| crystal | space group | case | method | remark | result |
|---|---|---|---|---|---|
| Ti-Ir-Pt compound Ti₃Ir₂Pt | - | (101)-oriented film, approximately 11 Å in thickness, {301}-oriented in the parent tetragonal frame, nickel in place of the outermost iridium | DFT-PBEsol | - | average nearest-neighbor distance 2.574 Å; distance between the outermost atomic planes 9.750 Å; nearest-neighbour separation between a substitutional atom and the host film 2.442 Å |
| bismuth selenobromide | P6₃mc, No. 186 | ultrathin sheet, layer count 4 | HSE06+D3 | - | average nearest-neighbor distance 2.905 Å; distance between the outermost atomic planes 23.22 Å; mean interlayer spacing ⟨d⟩ 6.598 Å |
| TaNbSe8 | P422 | (100) surface, 5.9 Å film | DFT-r2SCAN | - | average nearest-neighbor distance 2.411 Å; slab thickness between the outermost nuclei 4.149 Å; shortest nearest-neighbor distance 2.349 Å |
| vanadium palladium carbide (V₂Pd₂C) | R3̄m, No. 166 | (101̄1) face, 4.9 Å thick film | DFT-r2SCAN | - | average nearest-neighbor distance 2.212 Å; slab thickness between the outermost nuclei 3.634 Å; shortest nearest-neighbor distance 1.940 Å |
| Rb₂TeSe₂ | Cmc2₁, No. 36 | (110) face, 6.3 Å thick film | DFT-HSE06 | - | average nearest-neighbor distance 2.911 Å; slab thickness between the outermost nuclei 5.649 Å; shortest nearest-neighbor distance 2.537 Å |
| Ti-Ta-Mn compound Ti₃TaMn₂ | P4/mmm, No. 123 | (101) face, 11.3 Å thick film | DFT-r2SCAN | - | average nearest-neighbor distance 2.554 Å; slab thickness between the outermost nuclei 11.04 Å; shortest nearest-neighbor distance 2.372 Å |
| BaBiS₂F | P4/nmm, No. 129 | (100) face, 10.3 Å thick film | DFT-HSE06 | - | average nearest-neighbor distance 2.571 Å; slab thickness between the outermost nuclei 8.995 Å; shortest nearest-neighbor distance 2.383 Å |
| CePtIn | P-62m | (10-10) surface, 13.0 Å film | DFT-PBEsol | - | average nearest-neighbor distance 2.829 Å; slab thickness between the outermost nuclei 11.46 Å; shortest nearest-neighbor distance 2.734 Å |
| Nb-Ir-Cu compound NbIr₂Cu | I4/mmm, No. 139 | (100) face, 7.9 Å thick film | DFT-r2SCAN | - | average nearest-neighbor distance 2.630 Å; slab thickness between the outermost nuclei 6.090 Å; shortest nearest-neighbor distance 2.615 Å |
| Mg-Ag-Zn compound Mg₃Ag₃Zn₂ | Immm, No. 71 | (100) face, 8.3 Å thick film | DFT-r2SCAN | - | average nearest-neighbor distance 2.682 Å; slab thickness between the outermost nuclei 6.976 Å; shortest nearest-neighbor distance 2.580 Å |
| zirconium gallium silicide (Zr₄GaSi) | P4/mcc, No. 124 | (101) face, 6.2 Å thick film | DFT-r2SCAN | - | average nearest-neighbor distance 2.750 Å; slab thickness between the outermost nuclei 4.660 Å; shortest nearest-neighbor distance 2.639 Å |
| Hf3GaN | Cmcm | (110) surface, 9.5 Å film | DFT-r2SCAN | - | average nearest-neighbor distance 2.287 Å; slab thickness between the outermost nuclei 8.403 Å; shortest nearest-neighbor distance 2.057 Å |
| BaMg3Ga2 | C2/m | (100) surface, 7.7 Å film | DFT-r2SCAN | - | average nearest-neighbor distance 2.829 Å; slab thickness between the outermost nuclei 5.347 Å; shortest nearest-neighbor distance 2.473 Å |
| ZrTa4C5 | I4/mmm | (110) surface, 9.0 Å film | DFT-r2SCAN | - | average nearest-neighbor distance 2.147 Å; slab thickness between the outermost nuclei 6.929 Å; shortest nearest-neighbor distance 2.032 Å |
| Ti-V-Co compound Ti₃VCo₄ | P4/mmm, No. 123 | (110) face, 6.2 Å thick film | DFT-r2SCAN | doubtful | average nearest-neighbor distance 2.472 Å; slab thickness between the outermost nuclei 4.359 Å; shortest nearest-neighbor distance 2.365 Å |
| Pt-Ni-Al compound Pt₂NiAl₄ | R3̄m, No. 166 | (101̄0) face, 3.6 Å thick film | DFT-r2SCAN | - | average nearest-neighbor distance 2.418 Å; slab thickness between the outermost nuclei 2.607 Å; shortest nearest-neighbor distance 2.334 Å |
| barium strontium chromium fluoride (BaSr₂CrF₈) | P1̄, No. 2 | (110) face, 7.1 Å thick film | DFT-HSE06 | - | average nearest-neighbor distance 2.227 Å; slab thickness between the outermost nuclei 6.110 Å; shortest nearest-neighbor distance 1.972 Å |
| Ir-Rh-Al compound Ir₂RhAl₈ | Immm, No. 71 | (001) face, 5.7 Å thick film | DFT-r2SCAN | - | average nearest-neighbor distance 2.504 Å; slab thickness between the outermost nuclei 4.019 Å; shortest nearest-neighbor distance 2.443 Å |
| Mg-Ag-Bi compound MgAgBi | F4̄3m, No. 216 | (110) face, 7.0 Å thick film | DFT-r2SCAN | - | average nearest-neighbor distance 2.781 Å; slab thickness between the outermost nuclei 5.272 Å; shortest nearest-neighbor distance 2.681 Å |
| Cs₂IrFCl₅ | I4mm, No. 107 | (100) face, 3.6 Å thick film | DFT-r2SCAN | - | average nearest-neighbor distance 2.488 Å; slab thickness between the outermost nuclei 3.328 Å; shortest nearest-neighbor distance 1.945 Å |
| chromium cobalt phosphide (CrCoP) | Pnma, No. 62 | (001) face, 13.1 Å thick film | DFT-PBEsol | - | average nearest-neighbor distance 2.225 Å; slab thickness between the outermost nuclei 11.89 Å; shortest nearest-neighbor distance 2.148 Å |
| Cs2SrZn2S4 | C2/m | (010) surface, 4.1 Å film | DFT-HSE06 | - | average nearest-neighbor distance 2.527 Å; slab thickness between the outermost nuclei 2.626 Å; shortest nearest-neighbor distance 2.166 Å |
| MoCo8 | I4/mmm | (110) surface, 15.8 Å film | DFT-PBEsol | - | average nearest-neighbor distance 2.404 Å; slab thickness between the outermost nuclei 13.99 Å; shortest nearest-neighbor distance 2.363 Å |
| RhGe4 | P3121 | (10-10) surface, 14.3 Å film | DFT-r2SCAN | - | average nearest-neighbor distance 2.493 Å; slab thickness between the outermost nuclei 13.22 Å; shortest nearest-neighbor distance 2.362 Å |
| gold tin antimonide (AuSn₃Sb) | P2₁/c, No. 14 | (010) face, 4.5 Å thick film | DFT-r2SCAN | - | average nearest-neighbor distance 2.807 Å; slab thickness between the outermost nuclei 3.079 Å; shortest nearest-neighbor distance 2.719 Å |
| InGa4As4Sb | Imm2 | (010) surface, 8.3 Å film | DFT-HSE06 | - | average nearest-neighbor distance 2.489 Å; slab thickness between the outermost nuclei 7.337 Å; shortest nearest-neighbor distance 2.425 Å |
| SrRu2Ge2 | I4/mmm | (100) surface, 4.3 Å film | DFT-r2SCAN | - | average nearest-neighbor distance 2.558 Å; slab thickness between the outermost nuclei 2.647 Å; shortest nearest-neighbor distance 2.439 Å |
| V-Mo compound VMo | P4/nmm, No. 129 | (101) face, 10.9 Å thick film | DFT-r2SCAN | - | average nearest-neighbor distance 2.566 Å; slab thickness between the outermost nuclei 9.664 Å; shortest nearest-neighbor distance 2.452 Å |
| radium telluride | Fm3̄m, No. 225 | (110) face, 12.6 Å thick film | DFT-HSE06 | - | average nearest-neighbor distance 3.525 Å; slab thickness between the outermost nuclei 10.15 Å; shortest nearest-neighbor distance 3.474 Å |
| MgCd2S3 | P-3m1 | (10-10) surface, 9.8 Å film | DFT-HSE06 | - | average nearest-neighbor distance 2.495 Å; slab thickness between the outermost nuclei 8.556 Å; shortest nearest-neighbor distance 2.419 Å |
| Sn₅Se₅S | C2/m, No. 12 | (100) face, 18.3 Å thick film | DFT-r2SCAN | - | average nearest-neighbor distance 2.747 Å; slab thickness between the outermost nuclei 17.16 Å; shortest nearest-neighbor distance 2.620 Å |
| Ba-Mn-Bi compound BaMn₂Bi₂ | I4/mmm, No. 139 | (100) face, 9.1 Å thick film | DFT-PBEsol | not the ground state | average nearest-neighbor distance 2.880 Å; slab thickness between the outermost nuclei 7.639 Å; shortest nearest-neighbor distance 2.663 Å |